Relaxed structures from a DFT study of these cases:
- HfCl4 adsorbed on a full inhibitor layer of pyridine (bound by pyridine → C5H4N* + ½ H2; 5.2 per nm²) on bare cubic TaN(100), distorted
- the reaction HfCl4 → HfCl3* + Cl* at a full inhibitor layer of pyridine (bound by pyridine → C5H4N* + ½ H2; 5.2 per nm²) on bare cubic TaN(100), distorted
- the reaction [C5H4N]* + HfCl4 → Cl* + [C5H4N]HfCl3* at a full inhibitor layer of pyridine (bound by pyridine → C5H4N* + ½ H2; 5.2 per nm²) on bare cubic TaN(100), distorted
- HfCl4 adsorbed on a full inhibitor layer of pyridine (bound by pyridine → C5H4N* + ½ H2; 5.2 per nm²), less one molecule per cell, on bare cubic TaN(100), distorted

They can include metastable forms and reference structures, such as a clean host or a free molecule. Learned potentials proposed many of the starting structures, and made any amorphous part.

A slab (C40Cl4H32HfN56Ta48), relaxed in r2SCAN+rVV10 with the first 32 atoms held:
181
Lattice="12.4087 0 0 0 12.4087 0 0 0 27.5" pbc="T T F"
N 0 0 6
N 3.102 0 6
N 6.204 0 6
N 9.306 0 6
Ta 1.551 1.551 6
Ta 4.653 1.551 6
Ta 7.755 1.551 6
Ta 10.858 1.551 6
N 0 3.102 6
N 3.102 3.102 6
N 6.204 3.102 6
N 9.306 3.102 6
Ta 1.551 4.653 6
Ta 4.653 4.653 6
Ta 7.755 4.653 6
Ta 10.858 4.653 6
N 0 6.204 6
N 3.102 6.204 6
N 6.204 6.204 6
N 9.306 6.204 6
Ta 1.551 7.755 6
Ta 4.653 7.755 6
Ta 7.755 7.755 6
Ta 10.858 7.755 6
N 0 9.306 6
N 3.102 9.306 6
N 6.204 9.306 6
N 9.306 9.306 6
Ta 1.551 10.858 6
Ta 4.653 10.858 6
Ta 7.755 10.858 6
Ta 10.858 10.858 6
N 4.647 1.346 8.041
N 1.537 10.662 8.046
N 10.884 1.366 8.123
N 1.563 1.727 8.114
N 7.754 1.708 8.068
Ta 9.514 3.09 8.084
N 1.551 4.488 8.062
N 7.746 4.46 8.13
N 10.873 4.828 8.087
Ta 3.003 6.183 8.138
Ta 6.362 6.206 8.132
Ta 9.089 6.19 8.111
N 4.674 7.59 8.092
N 10.861 7.561 8.113
N 1.568 7.892 8.109
N 7.749 7.943 8.067
Ta 9.509 9.314 8.081
N 7.734 10.657 8.102
N 4.655 11.015 8.065
N 10.896 11.028 8.072
Ta 9.111 12.393 8.114
Ta 3.277 3.094 8.18
Ta 6.038 3.078 8.177
N 4.666 4.787 8.193
Ta 3.27 9.285 8.165
Ta 2.924 12.394 8.154
Ta 0.167 0.006 8.27
Ta 12.285 3.097 8.289
Ta 0.157 6.208 8.314
Ta 6.034 9.29 8.32
Ta 12.28 9.283 8.258
Ta 6.35 12.385 8.255
N 9.279 3.073 10.201
N 9.32 6.156 10.204
N 9.287 9.277 10.195
N 9.304 12.385 10.213
N 3.16 0.049 10.315
Ta 7.696 1.494 10.29
Ta 10.797 1.576 10.335
Ta 4.586 1.7 10.296
N 3.094 3.231 10.339
Ta 10.903 4.593 10.292
Ta 1.561 4.757 10.338
N 6.254 6.176 10.304
N 3.158 6.294 10.26
Ta 7.734 7.692 10.289
Ta 10.814 7.755 10.324
Ta 7.775 10.794 10.31
Ta 10.901 10.808 10.293
Ta 1.546 10.94 10.301
Ta 4.799 10.851 10.327
Ta 1.372 1.44 10.427
N 6.226 3.111 10.419
Ta 7.787 4.596 10.435
N 3.037 9.327 10.371
N 6.18 0.022 10.54
Ta 1.412 7.645 10.467
N 12.267 12.366 10.47
N 0.043 3.084 10.632
N 12.256 6.175 10.554
N 6.279 9.231 10.565
N 0.031 9.28 10.605
Ta 4.814 4.662 10.8
Ta 4.549 7.986 10.786
C 8.454 1.507 12.345
N 10.167 4.589 12.338
C 8.501 7.695 12.348
C 10.118 10.822 12.332
N 9.836 1.565 12.385
N 4.464 2.175 12.412
C 8.79 4.601 12.42
N 1.732 5.371 12.391
N 9.881 7.729 12.377
N 8.744 10.757 12.382
N 1.589 11.606 12.382
C 1.371 0.558 12.503
C 1.539 6.793 12.537
N 4.848 10.459 12.457
Cl 4.771 6.322 12.619
C 4.778 3.492 12.674
C 4.505 9.151 12.688
H 3.68 0.413 13.1
H 2.015 9.786 13.236
H 5.676 12.192 13.156
H 2.108 3.563 13.251
H 12.002 4.629 13.269
C 4.078 1.363 13.408
C 10.935 4.622 13.439
H 6.671 1.515 13.516
C 7.752 1.505 13.548
H 11.528 1.672 13.536
C 1.879 4.607 13.457
H 6.729 7.675 13.54
H 11.595 7.785 13.499
C 1.77 10.819 13.451
C 10.829 10.906 13.524
H 11.904 10.964 13.473
C 5.218 11.265 13.461
C 10.452 1.616 13.572
C 7.81 7.696 13.557
C 10.517 7.762 13.555
H 7.099 10.477 13.565
C 8.154 10.673 13.575
C 8.237 4.635 13.699
C 1.203 1.035 13.806
H 7.161 4.65 13.792
C 1.267 7.25 13.788
H 1.047 8.304 13.923
H 1.018 2.092 13.957
C 4.934 3.835 14.024
C 4.316 8.79 14.029
H 5.228 4.833 14.295
H 3.962 7.798 14.254
C 4.177 1.697 14.742
C 10.406 4.648 14.708
C 1.635 11.282 14.747
C 8.401 1.537 14.77
C 9.787 1.588 14.778
C 9.021 4.653 14.838
C 1.675 5.026 14.775
C 8.474 7.718 14.771
C 9.859 7.758 14.768
C 8.821 10.778 14.779
C 5.114 10.907 14.788
C 10.198 10.918 14.755
C 1.295 0.209 14.92
C 1.122 6.414 14.988
C 4.682 2.951 15.056
C 4.601 9.651 15.076
H 3.858 0.991 15.495
H 1.422 4.212 15.458
H 0.139 6.509 15.477
H 11.066 4.666 15.566
H 1.773 10.603 15.58
H 5.454 11.588 15.558
H 7.836 1.535 15.697
H 10.355 1.631 15.699
H 7.915 7.711 15.701
H 10.435 7.792 15.685
H 8.259 10.715 15.702
H 10.773 11.002 15.672
H 8.556 4.68 15.818
H 1.148 0.616 15.915
H 4.826 3.262 16.085
H 4.457 9.327 16.099
Cl 4.989 6.322 16.349
Hf 2.622 6.231 16.534
Cl 2.16 8.388 17.401
Cl 1.855 4.767 18.193

A slab (C35Cl4H28HfN55Ta48), relaxed in r2SCAN+rVV10 with the first 32 atoms held:
171
Lattice="12.4087 0 0 0 12.4087 0 0 0 27.5" pbc="T T F"
N 0 0 6
N 3.102 0 6
N 6.204 0 6
N 9.306 0 6
Ta 1.551 1.551 6
Ta 4.653 1.551 6
Ta 7.755 1.551 6
Ta 10.858 1.551 6
N 0 3.102 6
N 3.102 3.102 6
N 6.204 3.102 6
N 9.306 3.102 6
Ta 1.551 4.653 6
Ta 4.653 4.653 6
Ta 7.755 4.653 6
Ta 10.858 4.653 6
N 0 6.204 6
N 3.102 6.204 6
N 6.204 6.204 6
N 9.306 6.204 6
Ta 1.551 7.755 6
Ta 4.653 7.755 6
Ta 7.755 7.755 6
Ta 10.858 7.755 6
N 0 9.306 6
N 3.102 9.306 6
N 6.204 9.306 6
N 9.306 9.306 6
Ta 1.551 10.858 6
Ta 4.653 10.858 6
Ta 7.755 10.858 6
Ta 10.858 10.858 6
Ta 9.145 0.047 8.124
N 4.654 1.363 8.069
N 10.922 1.367 8.082
N 1.558 1.726 8.09
N 7.676 1.715 8.069
Ta 9.456 3.041 8.108
N 1.529 4.454 8.055
N 7.731 4.475 8.087
N 4.642 4.836 8.078
N 10.856 4.781 8.09
Ta 9.102 6.198 8.093
N 4.644 7.569 8.051
N 10.879 7.567 8.107
N 1.558 7.927 8.085
N 7.733 7.925 8.095
Ta 9.495 9.288 8.116
N 1.559 10.66 8.053
N 7.779 10.705 8.088
N 4.646 11.045 8.087
N 10.849 11.03 8.085
Ta 3.266 3.093 8.155
Ta 2.921 6.189 8.152
Ta 3.279 9.305 8.162
Ta 6.035 9.306 8.231
Ta 2.931 12.407 8.164
Ta 0.184 0 8.25
Ta 6.021 3.107 8.274
Ta 12.283 3.076 8.325
Ta 0.161 6.202 8.267
Ta 6.322 6.203 8.279
Ta 12.282 9.301 8.262
Ta 6.327 12.398 8.309
N 9.261 3.115 10.225
N 9.336 6.204 10.198
N 3.153 0.031 10.31
Ta 7.726 1.537 10.32
Ta 10.781 1.562 10.309
Ta 4.664 1.686 10.334
N 3.037 3.119 10.32
Ta 10.893 4.588 10.286
Ta 1.558 4.705 10.3
N 3.17 6.223 10.313
Ta 10.84 7.765 10.341
N 3.053 9.306 10.304
N 9.284 9.36 10.252
Ta 4.748 10.791 10.34
Ta 10.96 10.751 10.272
Ta 1.542 10.924 10.292
Ta 7.685 10.938 10.273
N 9.326 12.341 10.264
Ta 1.425 1.445 10.421
Ta 4.755 4.622 10.393
Ta 7.781 4.706 10.356
Ta 1.453 7.618 10.438
Ta 7.757 7.74 10.355
Ta 4.69 7.841 10.365
N 6.32 9.293 10.429
N 12.278 12.387 10.435
N 6.322 3.117 10.474
N 12.289 6.15 10.483
N 6.118 0.057 10.595
N 0.018 3.071 10.644
N 6.19 6.224 10.636
N 0.086 9.24 10.566
N 10.112 4.641 12.337
N 10.084 7.739 12.299
C 8.541 1.555 12.378
N 9.915 1.555 12.377
N 4.564 2.433 12.413
C 8.739 4.723 12.403
N 1.675 5.346 12.379
C 8.657 7.773 12.389
C 4.591 8.63 12.42
N 4.718 10.004 12.439
N 1.621 11.589 12.365
C 1.481 0.547 12.502
C 4.752 3.802 12.47
C 1.544 6.715 12.52
Cl 10.96 10.804 12.806
Cl 7.702 10.987 12.799
H 2.033 3.494 13.177
H 1.891 9.731 13.172
H 11.932 4.555 13.295
H 4.071 0.692 13.373
H 11.663 1.439 13.444
C 1.841 4.53 13.427
C 10.865 4.614 13.448
H 11.853 7.806 13.351
C 1.718 10.771 13.417
C 10.588 1.454 13.529
C 4.353 1.721 13.525
C 10.781 7.785 13.462
H 6.803 1.547 13.614
C 7.884 1.523 13.605
H 4.237 6.913 13.616
C 8.069 7.848 13.629
C 4.418 7.976 13.637
C 4.804 10.646 13.61
H 5.036 11.698 13.558
C 4.901 4.355 13.742
C 8.175 4.769 13.675
H 6.986 7.896 13.67
C 1.378 1.014 13.817
H 7.102 4.833 13.754
H 5.114 5.411 13.821
C 1.493 7.179 13.842
H 1.231 2.07 13.995
H 1.372 8.236 14.032
Hf 9.236 10.018 14.539
C 10.323 4.639 14.713
C 1.775 4.972 14.733
C 10.233 7.78 14.717
C 1.615 11.216 14.719
C 8.579 1.409 14.798
C 9.966 1.353 14.757
C 4.463 2.256 14.796
C 8.941 4.71 14.829
C 4.432 8.654 14.848
C 4.661 10.02 14.833
C 1.418 0.165 14.917
C 4.797 3.599 14.903
C 1.57 6.332 14.939
C 8.798 7.87 14.889
H 1.896 4.272 15.55
H 1.67 10.517 15.541
H 10.976 4.597 15.576
H 10.897 7.739 15.57
H 10.563 1.243 15.652
H 8.05 1.346 15.742
H 4.302 1.625 15.661
H 4.74 10.6 15.741
H 8.465 4.716 15.804
H 8.315 7.564 15.809
H 4.286 8.123 15.783
H 1.298 0.562 15.92
H 4.939 4.061 15.874
H 1.496 6.735 15.943
Cl 10.919 10.623 16.13
Cl 7.577 10.745 16.088

A slab (C35Cl4H28HfN55Ta48), relaxed in r2SCAN+rVV10 with the first 32 atoms held:
171
Lattice="12.4087 0 0 0 12.4087 0 0 0 27.5" pbc="T T F"
N 0 0 6
N 3.102 0 6
N 6.204 0 6
N 9.306 0 6
Ta 1.551 1.551 6
Ta 4.653 1.551 6
Ta 7.755 1.551 6
Ta 10.858 1.551 6
N 0 3.102 6
N 3.102 3.102 6
N 6.204 3.102 6
N 9.306 3.102 6
Ta 1.551 4.653 6
Ta 4.653 4.653 6
Ta 7.755 4.653 6
Ta 10.858 4.653 6
N 0 6.204 6
N 3.102 6.204 6
N 6.204 6.204 6
N 9.306 6.204 6
Ta 1.551 7.755 6
Ta 4.653 7.755 6
Ta 7.755 7.755 6
Ta 10.858 7.755 6
N 0 9.306 6
N 3.102 9.306 6
N 6.204 9.306 6
N 9.306 9.306 6
Ta 1.551 10.858 6
Ta 4.653 10.858 6
Ta 7.755 10.858 6
Ta 10.858 10.858 6
N 1.548 1.729 8.048
Ta 9.111 0.016 8.13
N 4.644 1.364 8.094
N 10.889 1.362 8.091
N 7.704 1.725 8.077
Ta 9.478 3.065 8.102
N 1.558 4.469 8.091
N 7.736 4.484 8.087
N 4.663 4.836 8.05
N 10.856 4.81 8.09
Ta 2.942 6.21 8.15
Ta 9.107 6.214 8.092
N 4.642 7.579 8.079
N 10.898 7.558 8.079
N 1.542 7.924 8.056
N 7.718 7.927 8.097
Ta 9.487 9.265 8.12
N 1.555 10.658 8.082
N 7.771 10.675 8.083
N 4.652 11.045 8.054
N 10.845 11.015 8.09
Ta 3.276 3.107 8.159
Ta 3.266 9.312 8.169
Ta 6.033 9.297 8.24
Ta 0.179 12.398 8.217
Ta 2.927 12.407 8.173
Ta 6.029 3.099 8.275
Ta 12.28 3.092 8.27
Ta 0.168 6.191 8.295
Ta 6.328 6.207 8.291
Ta 12.28 9.291 8.293
Ta 6.34 12.396 8.271
N 9.279 3.124 10.215
N 9.338 6.211 10.203
Ta 10.88 1.588 10.318
N 3.039 3.037 10.334
Ta 10.832 4.623 10.294
Ta 1.443 4.68 10.338
Ta 7.709 4.713 10.326
N 3.169 6.142 10.321
Ta 10.873 7.791 10.279
N 3.03 9.218 10.31
N 9.286 9.364 10.262
Ta 4.607 10.716 10.319
Ta 10.907 10.807 10.27
Ta 1.439 10.879 10.32
Ta 7.645 10.937 10.274
N 3.177 12.349 10.318
N 9.325 12.343 10.269
N 12.318 0.017 10.407
Ta 1.587 1.403 10.385
Ta 7.839 1.549 10.356
Ta 4.803 1.631 10.353
Ta 4.634 4.543 10.389
Ta 1.55 7.585 10.412
Ta 4.784 7.788 10.39
Ta 7.808 7.754 10.368
N 6.308 9.308 10.434
N 6.151 0.033 10.54
N 6.344 3.127 10.468
N 12.277 6.191 10.507
N 0.029 3.069 10.599
N 6.179 6.199 10.627
N 0.062 9.244 10.595
N 10.219 1.605 12.283
N 10.14 7.785 12.339
C 8.798 1.569 12.407
N 4.794 2.351 12.44
C 8.557 4.714 12.367
N 9.934 4.658 12.366
N 1.52 5.367 12.428
C 8.768 7.811 12.421
C 4.731 8.591 12.447
N 4.501 9.952 12.411
N 1.464 11.591 12.396
C 1.694 0.545 12.451
C 4.592 3.72 12.457
C 1.672 6.741 12.48
Cl 7.469 10.903 12.808
Cl 10.732 10.886 12.794
H 12.038 1.518 13.267
H 11.981 7.824 13.254
C 10.968 1.574 13.421
H 1.259 3.574 13.388
C 10.916 7.874 13.43
H 0.999 9.837 13.352
H 4.011 11.669 13.43
H 5.253 0.624 13.465
C 1.433 4.631 13.542
C 10.597 4.682 13.53
H 11.672 4.657 13.463
C 4.293 10.631 13.543
C 1.269 10.873 13.508
C 4.987 1.667 13.576
H 6.812 4.816 13.582
C 7.894 4.772 13.588
C 1.931 1.08 13.72
C 8.264 1.647 13.672
C 4.425 4.315 13.708
H 4.172 5.365 13.747
H 5.153 6.948 13.733
C 1.861 7.297 13.749
C 4.895 7.998 13.697
C 8.226 7.99 13.694
H 7.188 1.688 13.763
H 2.245 2.111 13.805
H 7.154 8.048 13.793
H 2.081 8.352 13.831
Hf 9.073 11.862 14.515
C 10.462 1.599 14.689
C 10.4 8.047 14.694
C 4.906 2.253 14.827
C 8.584 4.799 14.789
C 9.97 4.756 14.756
C 1.517 5.176 14.809
C 9.019 8.13 14.823
C 4.41 10.058 14.796
C 1.378 11.411 14.775
C 1.774 0.329 14.88
C 9.03 1.62 14.908
C 4.574 3.6 14.892
C 1.772 6.539 14.911
C 4.766 8.721 14.875
H 11.151 1.576 15.524
H 11.064 8.145 15.541
H 1.181 10.797 15.643
H 5.1 1.654 15.708
H 1.415 4.539 15.678
H 10.57 4.783 15.657
H 8.052 4.87 15.733
H 4.254 10.665 15.677
H 8.603 2.001 15.827
H 4.452 4.095 15.849
H 4.924 8.246 15.838
H 8.565 8.3 15.794
H 1.945 0.78 15.852
H 1.897 7.01 15.88
Cl 7.201 11.543 15.966
Cl 10.564 11.089 16.208
